Computed values

With B2GP-PLYP-D3(BJ)//ωB97X-D3(BJ), we obtain for the gas-phase ion-pair formation e⁻ + SnH(OMe) → SnH⁺ + OCH3⁻ + e⁻ (remark: not checked against measurements) a reaction threshold energy from thermochemistry at 0 K of 9.09 eV.